compound; symmetry; functional; slope of ω(P) for the highest-energy phonon [cm-1/GPa]; mode Grüneisen parameter γ(ω_max); minimum mode Grüneisen parameter for frequencies at or above 50 cm-1; K_0 [GPa]
orthorhombic Sn₂CuSr; No. 63; r²SCAN; 6.6; 1.79; 0.9; 55
cubic Ti₄P₃; No. 220; r²SCAN; 3.9; 1.51; 0.7; 158